- reaction IrCp(CO)2* + O* → Ir(CO)2* + cyclo[CH(O)CHCHCHCH]* on Ir(211): optB88-vdW//rev-vdW-DF2 (remark: the same calculation in rev-vdW-DF2 missed its lab check; a pose with a barely broken bond is lower; a much lower path may exist; only an estimate, as no saddle converged) activation barrier from reactants adsorbed at infinite separation 2.42 eV